Calculated properties

Calculations on CdSb2S4 in C2/m with r2SCAN+rVV10 yield a volume per atom of 27 Å3/atom.
With r2SCAN+U, we obtain for tetragonal CrNiMg₆O₈ in P4/mmm a volume per atom of 9 Å3/atom.
With r2SCAN+rVV10, we obtain for La5AsS4 in I4/mmm a volume per atom of 26 Å3/atom.
Calculations on monoclinic Cu₂La₄N in C2/m with r2SCAN yield a volume per atom of 25 Å3/atom.
With r2SCAN, we obtain for orthorhombic ZnAg₅Ca₂ in Cmcm a volume per atom of 22 Å3/atom.
Calculations on RbTl2MnCl5 in I4/mcm with r2SCAN+U+rVV10 yield a volume per atom of 28 Å3/atom.
Calculations on tetragonal PdNiLaSb₂ in P4/nmm with r2SCAN yield a volume per atom of 22 Å3/atom.
Calculations on PbSnSe2 in P4/mmm with r2SCAN+rVV10 yield a volume per atom of 28 Å3/atom.
With r2SCAN, we obtain for NbMoFe4 in F-43m a volume per atom of 13 Å3/atom.
Calculations on rhombohedral K₃SbSeS₃ in R3c with r2SCAN+rVV10 yield a volume per atom of 29 Å3/atom.
Calculations on monoclinic MnTlRbSe₂ in C2/m with r2SCAN+rVV10 yield a volume per atom of 31 Å3/atom.
With r2SCAN, we obtain for BaSr in P63/mmc a volume per atom of 62 Å3/atom.